Calculated properties

an Ag$_{2}$AuGaF$_{6}$(010) slab (space group C2/m, #12) (4.3 Å thick) was studied in WC (remark: doubtful: it includes the strain energy of another functional's geometry), where its γ$_{surf}$ equals 0.4 J m⁻². Within HISS, the (100) surface of HgZn4S3Se2 (space group Imm2) (3.9 Å film) (remark: doubtful: it includes the strain energy of another functional's geometry) is found to have a γ$_{surf}$ of 0.3 J m⁻². a RhNbO$_{4}$(110) slab (space group I4$_{1}$md, #109) (11.9 Å thick) was studied in PET-MAD-S 1.6 (machine-learned potential), where its γ$_{surf}$ equals 1.3 J m⁻². a Nb$_{5}$Se$_{4}$(110) slab (space group I4/m, #87) (20.9 Å thick) was studied in DFT-HSE06 (remark: doubtful: it includes the strain energy of another functional's geometry), where its γ$_{surf}$ equals 0.6 J m⁻². a Ni$_{3}$Si$_{4}$(10$\bar{1}$1) slab (space group R$\bar{3}$m, #166) (9.3 Å thick) was studied in DFT-PBEsol, where its γ$_{surf}$ equals 1.6 J m⁻². Within DFT (LDA), a Hg$_{2}$SeTe(110) slab (space group I$\bar{4}$2d, #122) (9.0 Å thick) (remark: doubtful: it includes the strain energy of another functional's geometry) is found to have a γ$_{surf}$ of 0.3 J m⁻². an Au$_{5}$Cu$_{3}$(110) slab (space group P4/mmm, #123) (10.0 Å thick) was studied in DFT-r2SCAN, where its γ$_{surf}$ equals 1.2 J m⁻². Within DFT-HSE06, the (100) surface of Ir3RhIn4 (space group I4/mmm) (11.4 Å film) (remark: doubtful: it includes the strain energy of another functional's geometry) is found to have a γ$_{surf}$ of 1.2 J m⁻². a ScSbSe(110) slab (space group P4/nmm, #129) (13.4 Å thick) was studied in r2SCAN+rVV10 (remark: doubtful), where its γ$_{surf}$ equals 0.6 J m⁻². Within BEEF-vdW, an YPtAg(010) slab (space group Cmcm, #63) (14.3 Å thick) (remark: doubtful: it includes the strain energy of another functional's geometry) is found to have a γ$_{surf}$ of 1.5 J m⁻². a zinc metagermanate(001) slab (space group Pnma, #62) (10.0 Å thick) was studied in DFT-HSE06, where its γ$_{surf}$ equals 1.2 J m⁻². Within MACE-MPA-0+D3(BJ) (machine-learned potential), a BaPbHgO$_{2}$Br$_{2}$(010) slab (space group Cm, #8) (4.1 Å thick) is found to have a γ$_{surf}$ of 0.4 J m⁻². Within WC, a Ti$_{6}$O(010) slab (space group Cmmm, #65) (12.2 Å thick) (remark: doubtful: it includes the strain energy of another functional's geometry) is found to have a γ$_{surf}$ of 2.9 J m⁻². a HgZnSeTe(11$\bar{2}$0) slab (space group P3m1, #156) (4.3 Å thick) was studied in r2SCAN+D4+SOC (remark: doubtful: it includes the strain energy of another functional's geometry), where its γ$_{surf}$ equals 0.2 J m⁻². an Ag$_{8}$In$_{3}$(100) slab (space group C2/m, #12) (9.0 Å thick) was studied in PET-OMAD-S (machine-learned potential), where its γ$_{surf}$ equals 1.1 J m⁻². Within DFT-HSE06, a BaIn(001) slab (space group Cmcm, #63) (11.0 Å thick) (remark: doubtful: it includes the strain energy of another functional's geometry) is found to have a γ$_{surf}$ of 0.5 J m⁻². Within DFT-PBEsol, a Sc$_{2}$SbTe(11$\bar{2}$0) slab (space group R3m, #160) (8.1 Å thick) is found to have a γ$_{surf}$ of 0.9 J m⁻². a ZrCuGa(11$\bar{2}$0) slab (space group P$\bar{6}$m2, #187) (6.2 Å thick) was studied in DFT-PBEsol, where its γ$_{surf}$ equals 2.0 J m⁻². The (100) surface of YZnSn2 (space group P4/nmm) (8.6 Å film) was studied in DFT-r2SCAN, where its γ$_{surf}$ equals 0.9 J m⁻². a Rb$_{2}$Au$_{2}$SeTe(010) slab (space group Amm2, #38) (14.0 Å thick) was studied in DFT-PBEsol (remark: doubtful: the cells may differ in a second way, such as a distortion that only some of them made, so their differences needn't come from the stated change), where its γ$_{surf}$ equals 0.1 J m⁻². a CdHg$_{2}$SeTe$_{2}$(100) slab (space group Imm2, #44) (11.3 Å thick) was studied in vdW-DF3-opt1 (remark: doubtful: it includes the strain energy of another functional's geometry), where its γ$_{surf}$ equals 0.3 J m⁻². Within HSEsol, an Y$_{5}$Bi$_{4}$S(110) slab (space group I4/m, #87) (6.8 Å thick) (remark: doubtful: it includes the strain energy of another functional's geometry) is found to have a γ$_{surf}$ of 0.9 J m⁻². an In$_{6}$P$_{5}$As(100) slab (space group C2, #5) (12.5 Å thick) was studied in DFT-PBEsol, where its γ$_{surf}$ equals 0.7 J m⁻². Within DFT-PBEsol, a ZnSeF(100) slab (space group C2, #5) (13.6 Å thick) is found to have a γ$_{surf}$ of 0.4 J m⁻².